Simulation summary

crystal; symmetry; system; method; remark; result; expt.
Na2MoOCl5; I4mm; -; r2SCAN; -; formation energy -1.6 eV/atom; -
InScZnO4 (indium scandium zinc oxide); R3m; +2% biaxial strain parallel to (0001), zero out-of-plane strain; WC; -; calculated smallest direct gap 1.617 eV; -
gamma-MnS; P6_3mc; FM configuration; BLYP; -; largest spin moment on one atom 4.654 μB; MnS (wurtzite, P63mc): ordered moment 5 μB (for Mn)
PbHg2BeTe4; R3m; -; PBEsol; -; formation energy -0.1 eV/atom; -
VFe2S4 (vanadium iron sulfide); Cm; -; PBEsol; -; volume 13 Å³/atom; -
LaSc2O4 (lanthanum scandium oxide); Cmcm; -; r2SCAN; -; elastic Debye temperature 572.4 K; -
intermetallic MnFeCo4Ga2; R3m; R3m ordering, 50% unlike pairs; PBEsol; -; "density of states within about 0.4 eV of the Fermi level 0.579 states/eV per atom; spin polarisation near the Fermi level 24.19 %; largest spin moment on one atom 2.739 μB; energy relative to the R-3m order with 100% unlike pairs 50.20 meV/atom"; -
AuRhS2 (gold rhodium sulfide); P6_3/mmc; -; SevenNet-0 (machine-learned potential); -; formation energy -0.3 eV/atom; -
intermetallic Hf3Fe; Pnma; -; MACE-MPA-0 (machine-learned potential); -; formation energy -0.1 eV/atom; -
MnRuP (manganese ruthenium phosphide); P-62m; -; PBEsol; not the ground state; volume 13 Å³/atom; -
Hf4WCN4; I4mm; -; PBEsol; -; density of states within about 0.2 eV of the Fermi level 0.324 states/eV per atom; -
Ag2HgGeSSe3; Cm; -; CAM-B3LYP; -; calculated smallest direct gap 3.104 eV; -